First-principles data

When LiGe [P2/m] is calculated with r2SCAN meta-GGA, the net moment is 0.0 μB per atom.
We ran r²SCAN+rVV10 on LiOH [Imm2] and found that its energy of formation is -1.6 eV per atom. When LiOH (P4/nmm) is measured, the formation enthalpy is -487.23 kJ/mol (298 K).
We ran HSE06 hybrid DFT on RbNaTl2Te4 [I422] and found that its calculated least direct gap is 0.86 eV.
When Cs6Tl2Pb3Sn4 [P1] is calculated with HSE06 hybrid DFT, the calculated band gap is 1.2 eV.
When ullmannite-type BiIrTe is calculated with r²SCAN+D4, the volume is 23 Å³ per atom.
We ran a learned potential, on a structure that the potential relaxed and DFT didn't on LaB2N3 [Cmc2_1] and found that its volume by a learned potential, on a structure that it relaxed and DFT didn't is 12.26 Å³ per atom, its formation energy by a learned potential, on a structure that it relaxed and DFT didn't is -1.349 eV per atom and its energy above rivals by a learned potential, on a structure that it relaxed and DFT didn't is 86 meV per atom.
When BaLaV2O6 [P4/mmm] is calculated with r2SCAN meta-GGA, the energy of formation is -3.2 eV per atom.
We ran r2SCAN meta-GGA on NaRhSb [P4/nmm] and found that its volume is 22 Å³ per atom.